Crystal & Space group & Functional & Remark & Result \\
\hline
rhombohedral AgBiSe2 & R-3m & r2SCAN + SOC & The undoped crystal's own electrons and holes change the coefficient by 10 μV/K or more up to 10¹⁸ per cm³ at 300 K, up to 10¹⁹ at 600 K and up to 10²⁰ at 900 K, and the second set's often at heavier doping and lower temperature too. Those values hang on the gap, and on giving electrons and holes the same relaxation time. r2SCAN usually makes a gap too narrow. HSE06 gives these bands a gap of 0.38 eV & thermopower S (undoped, a direction, 300 K) 25 μV K⁻¹; thermopower S (undoped, a direction, 600 K) 52 μV K⁻¹; thermopower S (undoped, a direction, 900 K) 73 μV K⁻¹; undoped thermopower at 300 K with ∇T along c 454 μV K⁻¹; undoped thermopower at 600 K with ∇T along c 382 μV K⁻¹; undoped thermopower at 900 K with ∇T along c 293 μV K⁻¹ \\
Ca3Ta2O8 & I41/a & r2SCAN & - & wavenumber of the most intense infrared band 405 cm-1; integrated intensity of the strongest infrared absorption band 1839 km/mol; sum of IR intensities 12756 km/mol; highest infrared-active longitudinal optical mode frequency 832 cm-1 \\